Crystal & Symmetry & Method & Remark & Result & measured \\
\hline
zinc-blende InAs & F-43m & DFT-PBEsol & - & frequency of the q = 0 transverse optical mode 209 cm⁻¹ & zone-centre TO phonon = 218 cm⁻¹ (table mostly at 300 K) \\
B2 CsCl & - & r²SCANh & - & frequency of the q = 0 transverse optical mode 95.2 cm⁻¹ & zone-centre TO phonon = 101 cm⁻¹ (CsCl type) \\
diamond-cubic Ge & Fd3̄m & DFT-PBE & - & frequency of the q = 0 transverse optical mode 272 cm⁻¹; longitudinal-optical (LO) phonon frequency at the Brillouin zone center 272 cm⁻¹ & zone-centre TO phonon = 303 cm⁻¹ (300 K), zone-centre LO phonon = 300 cm⁻¹ (298 K, Raman) \\
wurtzite ZnO & P63mc & DFT-r2SCAN & the highest polar mode's & frequency of the q = 0 transverse optical mode 399 cm⁻¹ & zone-centre TO phonon = 380 cm⁻¹ (wurtzite, A1 (E parallel to c)) \\
rhombohedral Bi₂Te₃ & - & DFT-r2SCAN & the highest polar mode's & frequency of the q = 0 transverse optical mode 135 cm⁻¹ & - \\
chalcopyrite ZnSnP2 & I-42d & r²SCAN+D4 & the highest polar mode's & frequency of the q = 0 transverse optical mode 361 cm⁻¹ & - \\
rock-salt RbF & Fm-3m & RPBE & - & frequency of the q = 0 transverse optical mode 108 cm⁻¹ & zone-centre TO phonon = 156 cm⁻¹ (infrared reflectivity oscillator fit) \\
c-BN & - & vdW-DF3-opt2 & - & frequency of the q = 0 transverse optical mode 1035 cm⁻¹ & zone-centre TO phonon = 1056 cm⁻¹ (cubic, polycrystal, 300 K, Raman) \\
B1 SrS & - & LAK & - & frequency of the q = 0 transverse optical mode 190 cm⁻¹ & zone-centre TO phonon = 194 cm⁻¹ (NaCl type) \\
rock salt RbBr & Fm3̄m & BLYP & - & frequency of the q = 0 transverse optical mode 69.9 cm⁻¹ & zone-centre TO phonon = 88 cm⁻¹ (infrared reflectivity oscillator fit) \\
cubic ZrBaO₃ & Pm3̄m & optB88-vdW & the highest polar mode's & frequency of the q = 0 transverse optical mode 496 cm⁻¹ & - \\
1T-PtS2 & P-3m1 & HSE06+D3 & the highest polar mode's & frequency of the q = 0 transverse optical mode 352 cm⁻¹ & - \\
TiS₃ & P2₁/m & HSE06+D3 & the highest polar mode's & frequency of the q = 0 transverse optical mode 583 cm⁻¹ & - \\
zinc blende AlP & - & DFT (LDA) & - & frequency of the q = 0 transverse optical mode 440 cm⁻¹ & zone-centre TO phonon = 13.2 THz \\
WZnO₄ & P2/c & PBE+U & the highest polar mode's & frequency of the q = 0 transverse optical mode 822 cm⁻¹ & - \\
stibnite Sb₂S₃ & - & revPBE & it relaxed far from the starting structure; the highest polar mode's & frequency of the q = 0 transverse optical mode 343 cm⁻¹ & - \\